monoclinic Sc2S3 in C2/m, uniaxially strained by -0.75% along [010] | HSE06 | calculated smallest direct gap: 2.272 eV [measured: unstrained Sc2S3 (Fddd): band gap 2.8 eV]
tetragonal Ti2Pt2Ni2InAl in P-4m2, pressure: 3 GPa | MACE-MPA-0 (machine-learned potential) (remark: without LO-TO splitting) | highest zone-center phonon: 328 cm-1
orthorhombic LaYMn2Co2As4 in C222, at the lattice parameters of LaYMn2Co2P4 | MACE-MPA-0 (machine-learned potential) (remark: without LO-TO splitting) | highest zone-center phonon: 347 cm-1
trigonal In6P3AsSb2 in P3m1, -1.5% strain along the [1-100] axis, no transverse cell relaxation | SG4 | lowest optical phonon at the zone centre (negative if imaginary): 20.09 cm⁻¹
monoclinic YScO4 in Cm, +2% equibiaxial strain in (010) | HSE06+BSE | binding energy of the lowest direct exciton: 1.212 eV | energy of the lowest bright exciton: 4.195 eV | refractive index at 589 nm with excitons: 2.106
Ca4Ag3AuAs4 in Imm2, on the lattice of Ca4Ag3AuP4 | LDA | density of states within about 0.4 eV of the Fermi level: 0.208 states/eV per atom
cubic Lu2B in Fm-3m | HSE06 | volume: 20.5 Å³/atom
TaCu3 in P-6m2 | PBEsol | formation energy: 0.19 eV/atom